Simulation summary

With BEEF-vdW on rescaled rev-vdW-DF2 geometries, we obtain for substitutional P at a site 2.1 Å below the Mo(110) surface (remark: the same calculation in rev-vdW-DF2 missed its lab check on pure metals) a substitution energy (P taken from gaseous PH3 minus 3/2 H2, Mo returned to solid Mo) of 0.05 eV and a segregation energy (from the like site 4.4 Å deep, negative if this site is favored) of 0.10 eV.
Calculations on the point defect Mg_Al in rhombohedral aluminium fluoride with DD-RSH-CAM (remark: a lower state may be missing; this method missed its lab check on levels) yield an emission width at 300 K (electron capture at charge 0) of 1.02 eV.
With PBEsol + Boltzmann transport, we obtain for YSi (CrB-type) (110) plane, Si-terminated, no roughness or adsorbates (surface termination: first layer 0.60 Å above second layer ((Si)), primitive in-plane cell) (remark: the same calculation in r2SCAN missed its lab check on pure metals) a diffuseness 1 - p of electron scattering (share of drift momentum lost, 0 if specular) of 0.587, an added resistivity times thickness per surface of a thick film (averaged over current directions) of 17.03 μΩ cm nm, an added resistivity times thickness per surface of a thick film (current along [001]) of 1.61 μΩ cm nm, an added resistivity times thickness per surface of a thick film (current along [1-10]) of 32.53 μΩ cm nm, a diffuseness 1 - p of electron scattering (share of drift momentum lost, 0 if specular) (before relaxation) of 0.586 and an added resistivity times thickness per surface of a thick film (if it were fully diffuse) of 28.99 μΩ cm nm.
With PBEsol on rescaled r2SCAN geometries, we obtain for a freestanding 0.49-nm-diameter nanowire oriented along the [110] direction of IrAl (Pm-3m) (6 atoms per unit cell, composition Al3Ir3) (remark: functionals differ widely on its moments; its moments gain little, and may vanish with more k-points) a largest atomic magnetic moment of 0.00 μB.
With r2SCAN with semicore states, we obtain for a Zn atom (bonded to 5 O at 1.92 to 2.17 Å) in amorphous 3:1:1 indium-gallium-zinc oxide (quenched, defect-free, sample ID 1) (remark: such values missed their lab check; a learned potential made the glass) a quadrupole coupling C_Q of ⁶⁷Zn of 28.5 MHz.
Calculations on the gas-phase dissociation MeOCH2CH2OMe⁺ → CH3OCHCH2OCH3⁺ + H (parent molecule: 1,2-dimethoxyethane) with ωB97M-V//ωB97X-D3(BJ) (remark: not checked against measurements) yield a dissociation energy at 0 K of 1.40 eV.
Calculations on WF6 + Al(N(CH3)2)3 → W(N(CH3)2)F5 + Al(N(CH3)2)2F (ligand exchange, gas phase) with PW6B95-D3(BJ)//ωB97X-D3(BJ) (remark: not checked against measurements) yield a transition-state enthalpy at 298 K (relative to the separated reactants, singlet path, step 1 of 2) of -11.8 kJ/mol.
Calculations on Ni(CO)4* dissociation into Ni(CO)3* and CO* on the Al/Ni-terminated NiAl(110) surface with RPBE//rev-vdW-DF2 (remark: this method puts whole depositions too far uphill) yield a reaction energy (each species adsorbed separately) of -1.52 eV.